HSE06-D3(BJ) on r2SCAN+rVV10 geometries run on a bilayer of boron phosphide on MoSSe (Se-Mo-S from the bottom) in AbA Ba stacking, sites lettered from the bottom, anions in capitals, strained to a common lattice (remark: not checked against measurements) finished: potential step (top vacuum minus bottom vacuum) = -694.2 mV